## GaInSb$_{2}$ in P3m1, #156
r2SCAN results
remark: doubtful
near-Fermi-level density of states (DOS, window half-width ≈ 0.2 eV): 0.009 states/eV per atom

## Sr2TiMoO6 in Fm-3m
r2SCAN results
near-Fermi-level density of states (DOS, window half-width ≈ 0.2 eV): 0.331 states/eV per atom

## LiTaF$_{3}$ in P6$_{3}$/mmc, #194, -2.4% uniaxial strain along [1-100]
r2SCAN results
near-Fermi-level density of states (DOS, window half-width ≈ 0.2 eV): 0.959 states/eV per atom
E(ε) − E(0): -0.018 meV/atom
σ$_{uniaxial}$ (tensile > 0): -0.021 GPa

## BaSrFeBiO$_{6}$ in F$\bar{4}$3m, #216
PBE results
remark: not the ground state; doubtful
near-Fermi-level density of states (DOS, window half-width ≈ 0.2 eV): 0.073 states/eV per atom
spin polarisation near the Fermi level: -70.77 %

## MoCoNiSi$_{6}$ in I4mm, #107, +3% biaxial strain in the (001) plane
WC results
near-Fermi-level density of states (DOS, window half-width ≈ 0.2 eV): 0.368 states/eV per atom

## CoPd$_{2}$Pt in P2/m, #10
PBE results
near-Fermi-level density of states (DOS, window half-width ≈ 0.2 eV): 1.327 states/eV per atom
⟨v$_{F}$⟩: 2.760 10⁵ m/s
spin polarisation near the Fermi level: -57.95 %
maximum site-projected spin moment: 2.021 μB

## Sc$_{2}$AlP$_{3}$ in P$\bar{6}$m2, #187, at 5 GPa
r2SCAN results
near-Fermi-level density of states (DOS, window half-width ≈ 0.2 eV): 0.158 states/eV per atom

## manganese sulfide (MnS) in P4/nmm, #129, at 2 GPa
r2SCAN results
near-Fermi-level density of states (DOS, window half-width ≈ 0.2 eV): 0.457 states/eV per atom
⟨v$_{F}$⟩: 3.440 10⁵ m/s
spin polarisation near the Fermi level: -9.01 %
maximum site-projected spin moment: 1.596 μB
lab value: MnS (α, Fm-3m) at ambient pressure: ordered moment = 5 μB (for Mn, low temperature, neutron diffraction)

## vanadium dioxide (VO$_{2}$), sheet
LDA results
near-Fermi-level density of states (DOS, window half-width ≈ 0.2 eV): 0.534 states/eV per atom
spin polarisation near the Fermi level: 89.38 %
maximum site-projected spin moment: 0.731 μB

## Hg$_{2}$AsF in R3m, #160, at 10 GPa
PBE results
near-Fermi-level density of states (DOS, window half-width ≈ 0.2 eV): 0.258 states/eV per atom
⟨v$_{F}$⟩: 6.494 10⁵ m/s

## MoPd$_{2}$NiGe$_{2}$ in P$\bar{4}$m2, #115, -2.4% biaxial strain in the (100) plane
r2SCAN results
remark: doubtful: the cells may differ in a second way, such as a distortion that only some of them made, so their differences needn't come from the stated change
near-Fermi-level density of states (DOS, window half-width ≈ 0.2 eV): 0.973 states/eV per atom
E(ε) − E(0): 7.045 meV/atom

## NbMoIrAg in Pmm2, #25
LDA results
near-Fermi-level density of states (DOS, window half-width ≈ 0.2 eV): 0.764 states/eV per atom